Computed values

* monoclinic HfO2 (space group P21/c), C on O's site next to interstitial Cu: PBE0 (remark: the host may rearrange around C_O–Cu_i(+4); a level of C_O–Cu_i may be missing) binding energy (positive if they attract) (C_O(+3) + Cu_i(+1) → C_O–Cu_i(+4)) 0.11 eV
* wurtzite GaN, Fe_Ga-P_N: HSE binding energy (positive if they attract) (Fermi level at the valence band's top) 0.89 eV, binding energy (positive if they attract) (Fermi level at mid-gap) 0.13 eV, binding energy (positive if they attract) (Fermi level at the conduction band's bottom) 0.27 eV, binding energy (positive if they attract) (between neutral defects) 0.13 eV
* cubic BAs (space group F-43m), Si on As's site next to Si on B's site: HSE binding energy (positive if they attract) (Si_As(-1) + Si_B(+1) → Si_As–Si_B(0)) 0.72 eV
* monoclinic ZrO2 (space group P21/c), interstitial H next to interstitial O: HSE binding energy (positive if they attract) (Fermi level at mid-gap) 1.01 eV, binding energy (positive if they attract) (Fermi level at the conduction band's bottom) -0.16 eV, binding energy (positive if they attract) (between neutral defects) 2.61 eV
* ordered Hf0.5Zr0.5O2 (space group Pc), V_Hf-H_i, ordered alloy phase: HSE (remark: the host may rearrange around v_Hf–H_i(+2); a lower state of v_Hf–H_i(+2) may be missing; v_Hf(0) can rearrange into a lower defect; the host may rearrange around v_Hf(0); v_Hf can rearrange into a lower defect) binding energy (positive if they attract) (Fermi level at the host's own trapped hole's level) 1.60 eV
* hafnon (HfO4Si), P_Si-P_Si: r²SCAN binding energy (positive if they attract) (P_Si(+1) + P_Si(+1) → P_Si–P_Si(+2)) -0.26 eV, binding energy (positive if they attract) (P_Si(-1) + P_Si(+1) → P_Si–P_Si(0)) 0.28 eV, binding energy (positive if they attract) (P_Si(-1) + P_Si(-1) → P_Si–P_Si(-2)) -0.27 eV
* beta-Ga2O3, C_O-Zn_Ga: HSE binding energy (positive if they attract) (C_O(+4) + Zn_Ga(-1) → C_O–Zn_Ga(+3)) 2.27 eV, binding energy (positive if they attract) (C_O(+1) + Zn_Ga(-1) → C_O–Zn_Ga(0)) 0.77 eV, binding energy (positive if they attract) (C_O(0) + Zn_Ga(-1) → C_O–Zn_Ga(-1)) -0.38 eV, binding energy (positive if they attract) (C_O(-1) + Zn_Ga(-1) → C_O–Zn_Ga(-2)) -0.81 eV
* GaInO4Zn (space group P2/m), Al_Zn-V_Zn, ordered alloy phase: HSE (remark: the host may rearrange around v_Zn(0)) binding energy (positive if they attract) (between neutral defects) 2.39 eV
* zinc-blende GaAs (space group F-43m), Si on As's site next to interstitial Li: HSE binding energy (positive if they attract) (Fermi level at the valence band's top) 0.40 eV, binding energy (positive if they attract) (Fermi level at mid-gap) 0.40 eV, binding energy (positive if they attract) (Fermi level at the conduction band's bottom) 0.40 eV, binding energy (positive if they attract) (between neutral defects) 1.74 eV
* zinc-blende CdTe (space group F-43m), Na_Cd-Na_Cd: HSE binding energy (positive if they attract) (Na_Cd(-1) + Na_Cd(-1) → Na_Cd–Na_Cd(-2)) -0.33 eV
* rock-salt MgO, Li_Mg-V_Mg: HSE binding energy (positive if they attract) (Fermi level at mid-gap) -0.92 eV, binding energy (positive if they attract) (Fermi level at the conduction band's bottom) -0.92 eV, binding energy (positive if they attract) (between neutral defects) 1.23 eV
* Cu2O (space group Pn-3m), N_O-Na_Cu: HSE binding energy (positive if they attract) (Fermi level at the valence band's top) -0.38 eV, binding energy (positive if they attract) (Fermi level at mid-gap) -0.73 eV, binding energy (positive if they attract) (Fermi level at the conduction band's bottom) -0.89 eV, binding energy (positive if they attract) (between neutral defects) -0.33 eV
* diamond cubic Si (space group Fd-3m), As_Si-Se_Si: HSE binding energy (positive if they attract) (As_Si(+1) + Se_Si(0) → As_Si–Se_Si(+1)) 0.77 eV, binding energy (positive if they attract) (As_Si(+1) + Se_Si(0) + e⁻ → As_Si–Se_Si(0)) 0.92 eV
* cubic diamond (C), Sn_C-C_i: HSE (remark: Sn_C–C_i(0) may not be converged) binding energy (positive if they attract) (Fermi level at mid-gap) 2.09 eV, binding energy (positive if they attract) (between neutral defects) 2.09 eV
* wurtzite AlN, C_N-Ca_Al: HSE (remark: C_N–Ca_Al(+4) may not be converged) binding energy (positive if they attract) (C_N(+3) + Ca_Al(+1) → C_N–Ca_Al(+4)) 3.40 eV
* N2OSi2 (space group Cmc2_1), F_O-V_N: r²SCAN (remark: F_O–v_N can rearrange into a lower defect; v_N(0) can rearrange into a lower defect; v_N can rearrange into a lower defect) binding energy (positive if they attract) (F_O(-1) + v_N(0) → F_O–v_N(-1)) 1.33 eV